Computed values

r²SCAN+rVV10 predicts that SrCaZnSb2 (Cmc21) has a ΔEf of -1.0 eV atom⁻¹. r2SCAN predicts that Ag4CuSn3Se8 (C2/m, monoclinic) has a ΔEf of -0.3 eV atom⁻¹.